Simulation summary

Crystal & Space group & System & Theory & Remark & E$_{vac}$ − E$_{VBM}$ (DD-RSH-CAM) [eV] & DD-RSH-CAM electron affinity [eV] & measured \\
\hline
vanadium(V) oxide & P4$_2$/m & (110)-oriented surface & DD-RSH-CAM, as a correction to r2SCAN+rVV10 & - & 9.95 & 6.16 & V2O5 (Pmmn): electron affinity = 6.46 eV \\
UO2Cl2 & Pnma & (101) surface & DD-RSH-CAM, with the vacuum from r2SCAN+rVV10 & - & 9.39 & 4.11 & - \\
Sr$_2$SF$_2$ & P$\bar{3}$m1 & (01$\bar{1}$1)-oriented surface & DD-RSH-CAM, as a correction to r2SCAN+rVV10 & - & 6.26 & 0.06 & - \\
BiInF$_8$ & P$\bar{1}$ & (001)-oriented surface & DD-RSH-CAM, as a correction to r2SCAN+rVV10 & - & 14.83 & 6.71 & - \\
KLi2AgP2O7 & C2221 & (001) surface & DD-RSH-CAM, as a correction to r2SCAN+rVV10 & a learned potential puts a cut that couldn't be used 0.06 J/m² lower & 8.40 & 0.50 & - \\
RbNaLi6Si8O20 & C2/m & (001) surface & DD-RSH-CAM, as a correction to r2SCAN+rVV10 & - & 8.08 & -0.95 & - \\
Li$_6$Nb$_5$WOF$_{35}$ & P1 & (001)-oriented surface & DD-RSH-CAM, as a correction to r2SCAN+rVV10 & - & 13.59 & 4.31 & - \\
K$_2$LaTh$_5$O$_{11}$N & P2$_1$/m & (001)-oriented surface & DD-RSH-CAM, as a correction to r2SCAN & - & 1.95 & -3.02 & - \\
Ca$_3$Cd$_7$(OH)$_{10}$Cl$_{10}$ & P2/m & (001)-oriented surface & DD-RSH-CAM, as a correction to r2SCAN+rVV10 & - & 10.21 & 5.82 & - \\
Cs$_2$MgS$_3$ & P$\bar{1}$ & (001)-oriented surface & DD-RSH-CAM, as a correction to r2SCAN+rVV10 & about 0.8 eV less on a face of like energy & 4.92 & 0.23 & - \\
Cs$_6$Mg$_5$As$_4$S$_2$ & Ibam & (100)-oriented surface & DD-RSH-CAM, as a correction to r2SCAN+rVV10 & - & 2.29 & -0.59 & - \\
Zn$_9$O$_8$(OH)F & P2$_1$ & (001)-oriented surface & DD-RSH-CAM, as a correction to r2SCAN+rVV10 & - & 9.84 & 5.65 & - \\